B vacancy in Cd2B2O5 [P-1] (site 2i at 0.32 0.87 0.18) was studied in r2SCAN with HSE06 band edges, where its (-/2-) CTL above the VBM equals 3.20 eV, its (-/2-) CTL below the CBM equals 1.15 eV, its (2-/3-) CTL above the VBM equals 3.52 eV and its (2-/3-) CTL below the CBM equals 0.84 eV.
Within r2SCAN meta-GGA, the ordered Mg0.25Cd0.75O(210) surface [P-43m] (top layer half a plane of Cd, then O, Mg (out of MgCd) and O, from the bulk band edges) is found to have a conduction band minimum below the vacuum level of 4.6 eV.
Within r2SCAN with HSE06 band edges, an interstitial H atom (H(i)) in ordered LiTa0.25Nb0.75O3 [R3] (in the growth environment that most promotes this defect) is found to have a defect formation energy at the valence band maximum (q = +1) of -2.62 eV and a defect formation energy at the valence band maximum (q = -1) of 6.25 eV.
Within HSE06 hybrid DFT, Li on Mg's site in Mg3ZnO4 [Cm] (site 2a at 0.25 0 0.92) (remark: further charges may be stable) is found to have an acceptor ionization energy (0/-) of 0.82 eV and a (0/-) CTL below the CBM of 3.50 eV.
the Ir2Zr3Y(011) surface [Pmc21] (top layer ZrIr, then Y) was studied in r2SCAN meta-GGA, where its WF equals 3.6 eV.
The (100) surface of AgGeNbO5 [C2/c] (ending in O over O and AgGeNbO, from the bulk band edges) was studied in r2SCAN meta-GGA, where its ionisation energy equals 5.8 eV.
the Ag4La3Si2(010) surface [C2/m] (top layer Ag4La3Si2, then Ag4La3Si2) was studied in r2SCAN meta-GGA, where its WF equals 3.3 eV.
Within r2SCAN meta-GGA, the MgCu4Sn-type Ni4MgY(100) surface (top layer half a plane of Y, then 2 Ni) is found to have a surface energy per unit area of 1.9 J/m².